First-principles data

| formula | symmetry | system | functional | remark | result |
|---|---|---|---|---|---|
| Hf3ZrSeS3Te4 | Cm | - | PBE+D3(BJ) | - | V/N 25.8 Å^3/atom |
| TaNbN2 | Imm2 | Ti_Ta, site fraction 1/9 | SevenNet-l3i5 (machine-learned potential) | - | ΔE_sub -0.82 eV |
| A15 V3Ir | Pm-3n | neutral V vacancy, 32-atom cell | r²SCAN | - | DOS near EF (about ±0.4 eV) 0.769 states/eV per atom |
| InGa2Al2As5 | Imm2 | - | LDA | - | harmonic mean of the directional hole effective masses 0.129 m_e; shear modulus (VRH average) 39.13 GPa; VRH Young's modulus 99.31 GPa; Hill-averaged Poisson ratio 0.269; empirical Vickers hardness estimate 5.909 GPa |
| HfZrCN | P4/mmm | neutral N_i, 32-atom supercell | GGA-PBE | - | DOS near EF (about ±0.4 eV) 0.229 states/eV per atom |
| In2NP | Pmn21 | (100) surface, 3.8 Å film | GGA-PBEsol | - | γ_surf 0.66 J/m² |
| In4Te2SeS | Pm | isolated sheet, 2 monolayers | LDA | - | computed minimum direct band gap 0.873 eV |
| Sn3ZnO4 | Pmm2 | sheet, 2 layers | HSEsol | doubtful | CBM depth below vacuum 3.50 eV |
| Ga4AlAs5 | R3m | neutral V_Ga (site 1 of 4), 30-atom supercell | GGA-PBE | doubtful | total spin moment per cell 0.399 Bohr magnetons; max. atomic spin moment ms 0.076 Bohr magnetons |
| LaPd2Ge2 | I4/mmm | Ga_Ge, 25% Ga-doped | r²SCAN | - | lattice parameter along the a axis 4.403 Å; c-axis length 10.08 Å; average distance from the impurity site to the 5 nearest atoms 2.537 Å; volumetric strain based on volume per atom 0.363 % |
| Ba2BiTaO6 | R-3 | Hf_Bi, site fraction 1/4 | PET-OMat-S (machine-learned potential) | - | ΔE_sub -6.01 eV |
| Tl2AlInSe4(100) | I-42m | film thickness 8.0 Å | HSE06@PBE | - | E_vac − E_VBM 6.37 eV |